formula	case	functional	remark	E$_{t}$ − E$_{v}$ (+2/-2), a-InGaZn$_{4}$O$_{7}$ [eV]
Zn_Hf near the a-HfO$_{2}$/a-InGaZn$_{4}$O$_{7}$ interface	at a depth of 2.5 Å in amorphous HfO$_{2}$ from interface 1, 7-fold coordinated by O	TASK	one site in one model; involves a charge at which the stack's own anions bond to each other; not converged with the cell's size; the same calculation in HSE06 missed its lab check	0.65